First-principles data

BaSrGaGeN (P21/m) | HSE06 + SOC | intrinsic Seebeck coefficient at 300 K with DOS scattering: 352 uV/K | intrinsic Seebeck coefficient at 600 K with DOS scattering: 191 uV/K | intrinsic Seebeck coefficient at 900 K with DOS scattering: 151 uV/K
SrSn4Te5 (Immm) | r²SCAN + SOC (remark: The undoped crystal's own electrons and holes change the coefficient by 10 μV/K or more up to 10¹⁸ per cm³ at 600 K and up to 10¹⁹ at 900 K, and the second set's often at heavier doping and lower temperature too. Those values hang on the gap, and on giving electrons and holes the same relaxation time. r2SCAN usually makes a gap too narrow. HSE06 gives these bands a gap of 0.48 eV) | intrinsic Seebeck coefficient at 300 K with DOS scattering: 324 uV/K | intrinsic Seebeck coefficient at 600 K with DOS scattering: 199 uV/K | intrinsic Seebeck coefficient at 900 K with DOS scattering: 123 uV/K